When the complex formed by a H interstitial defect and an Al dopant on a Zr site in baddeleyite (zirconia) is calculated with r2SCAN, the binding energy of the complex for Al_Zr× + Hᵢ• → (Al_Zr–Hᵢ)• (positive = bound) is 0.45 eV, the binding energy of the complex for Al_Zr′ + Hᵢ• → (Al_Zr–Hᵢ)× (positive = bound) is 0.73 eV and the binding energy of the complex for Al_Zr′ + Hᵢ′ → (Al_Zr–Hᵢ)′′ (positive = bound) is 0.06 eV. We ran PBE0 on the complex formed by a Sr dopant on a Hf site and a Ca dopant on a Hf site in monoclinic hafnium oxide and found that its binding energy of the complex for Ca_Hf′′ + Sr_Hf′′ → (Ca_Hf–Sr_Hf)′′′′ (positive = bound) is -0.79 eV.